Computed values

orthorhombic BiAsS (No. 62) was studied in PET-OMAD-S (machine-learned potential), where its E_form equals -0.2 eV per atom.